| Formula | Symmetry | Case | Theory | Remark | Result |
|---|---|---|---|---|---|
| amorphous 1:2:1 indium-gallium-zinc oxide | - | O atom (bonded to 2 In and 1 Ga; 2.76 Å from the defect) at an O vacancy (charge 0; the missing O was bonded to 1 In, 1 Ga and 1 Zn; nearest metals Ga at 1.6 Å, Zn at 1.8 Å, In at 2.0 Å, Zn at 3.4 Å and Ga at 3.5 Å) | r2SCAN | such values missed their lab check; a learned potential made the glass | quadrupole coupling C_Q of ¹⁷O -3.57 MHz; field-gradient asymmetry η 0.89 |
| (Zn, Si)-codoped w-GaN with Zn on 16.7% and Si on 16.7% of cation sites | - | (0001) film, εxx = εyy = +2%, single SQS cell (Ga32Zn8Si8N48) | LDA | not checked against measurements | electromechanical coupling kt² 2.9 % |
| silanol-terminated α-quartz SiO2(0001) slab (geminal SiOH: 9.7 nm⁻²) | - | C atom (in C12H31N4W; bonded to N and 3 C; one of 2 alike) of reacted W(NtBu)2(NMe2)2 (turned into C12H31N4W (with H from the slab, on O)), 0.70 nm⁻² coverage | PBEsol ΔSCF on r²SCAN+rVV10 geometries | its lab check passed, but had no case like this; other products may be lower | core-level C 1s binding energy (from the vacuum level of the adsorbate-free surface, calibrated to one measured line) 291.34 eV |
| ZrRuP | Pnma | r2SCAN structure, axes b < a < c | r²SCAN with spin–orbit coupling | - | product ρλ of resistivity and mean free path (constant mean free path, along a) 21.4 ×10⁻¹⁶ Ω m²; product ρλ of resistivity and mean free path (constant mean free path, along b) 18.1 ×10⁻¹⁶ Ω m²; product ρλ of resistivity and mean free path (constant mean free path, along c) 14.5 ×10⁻¹⁶ Ω m²; product ρλ of resistivity and mean free path (constant mean free path, from the conductivity's mean over directions) 17.6 ×10⁻¹⁶ Ω m² |
| ZnInGaO4 | No. 160 | Er_Zn, ordered structure, charge state +1, phonon-carrier scattering neglected, directionally averaged | HSE06 (partly with r²SCAN force constants) + T-matrix and Boltzmann transport | the same calculation in r2SCAN missed its lab check on dopants that give free carriers; the defect's scattering is probably a little low; the real, disordered material conducts heat much less well | lattice thermal conductivity at 300 K (1e17 defects/cm³) 25.4 W/(m K); lattice thermal conductivity at 300 K (1e18 defects/cm³) 25.2 W/(m K); lattice thermal conductivity at 300 K (1e19 defects/cm³) 24.0 W/(m K); lattice thermal conductivity at 300 K (1e20 defects/cm³) 18.8 W/(m K); lattice thermal conductivity at 300 K (1e21 defects/cm³) 10.5 W/(m K) |
| EI fragmentation IrI(CO)3 + e⁻ → [CO]⁺ + IrI(CO)2 + 2e⁻ (gas phase) | - | - | PBE0-D3(BJ)//ωB97X-D3(BJ) | not checked against measurements | thermochemical threshold energy at 0 K 15.69 eV |
| Rh(CH2CHCH2)* + O* -> Rh(CH2CHCH)* + OH* on Rh (211) | - | - | RPBE//rev-vdW-DF2 | - | activation barrier from the separately adsorbed reactants 1.35 eV |
| amorphous In-Zn-O with In:Zn = 1:3 | - | O atom (bonded to 4 Zn; 3.46 Å from the defect) at an O vacancy (charge +2; the missing O was bonded to 1 In and 3 Zn; nearest metals Zn at 1.7 Å, In at 2.0 Å, Zn at 2.6 Å, Zn at 3.1 Å and Zn at 3.2 Å) | LAK on r²SCAN geometries | such values missed their lab check; a learned potential made the glass | quadrupole coupling C_Q of ¹⁷O 1.37 MHz |